First-principles data

Crystal & System & Functional & Remark & Energy of the final state with respect to the neutral site plus free H$_2$O [eV] \\
\hline
ordinary Si–O bond in the vicinity of the interface of amorphous SiO$_2$ on amorphous InGaZnO$_4$ & 0.1 Å into the amorphous InGaZnO4 from interface 2, total charge 0, reaction: Si-O + H2O → Si-OH + H-O & r2SCAN+rVV10 & one path at one site in one model; the products have a lower arrangement; not checked against measurements & 0.54 \\
regular Hf-O bond near the interface of HfO2/nitrided SiO2 on Si(001) & 1.1 Å into the amorphous SiO2 from interface 2, the first interface of SiO2 with HfO2, total charge 0, reaction: Hf-O + H2O → Hf-OH + H-O & HISS & one path at one site in one model; the end is hardly a minimum; not checked against measurements & 1.97 \\
regular Si-O bond near the interface of HfO2/SiO2 on Si0.75Ge0.25(001) strained to Si & 0.5 Å into the amorphous SiO2 from interface 1, the upper (001) face of Si0.75Ge0.25 against SiO2, total charge 0, reaction: Si-O + H2O → Si-OH + H-O & RPBE & one path at one site in one model; the end differs between HSE06 and r2SCAN; not checked against measurements & 1.34 \\
ordinary Zr–O bond in the vicinity of the interface of amorphous ZrO$_2$ on amorphous SiO$_2$ & 2.1 Å into the amorphous ZrO2 from interface 1, total charge 0, reaction: Zr-O + H2O → Zr-OH + H-O & r2SCAN+rVV10 & one path at one site in one model; the bonds that change differ from those named; an end point may not be fully relaxed; may include a change elsewhere in the stack; the path dips below its end; not checked against measurements & 0.43 \\
a regular Si-O bond near the interface of SiO2 on Si(001) & 0.7 Å into the amorphous SiO2 from interface 1, total charge 0, reaction: among the atoms of Si-O + H2O, a step that breaks O-H and forms Si-O and O-H & r2SCAN+rVV10 & one path at one site in one model; not checked against measurements & 0.71 \\
oxygen vacancy (V_O) in the vicinity of the Si$_4$O$_5$N$_2$/Si(001) interface & 0.3 Å into the amorphous Si4O5N2 from interface 1, total charge 0, reaction: Si-Si + H2O → Si-OH + H-Si & RPBE & one path at one site in one model; an end point may not be fully relaxed; the path dips below its end; not checked against measurements & 1.44 \\